Within PET-OMAD-S (machine-learned potential), ordered MgTe0.375S0.125Se0.5 (#166) is found to have a stiffness matrix element C44 of 39.18 GPa, a highest phonon frequency at q = 0 for the cell used in the calculation of 318.1 1/cm, a formation energy referenced to the R-3m phases of Mg2SSe and Mg2TeSe of 25.95 meV atom⁻¹, a Poisson's ratio (Hill) of 0.239, a polycrystalline longitudinal sound velocity of 4.967 km/s and a transverse sound velocity vt of the polycrystalline aggregate of 2.907 km/s.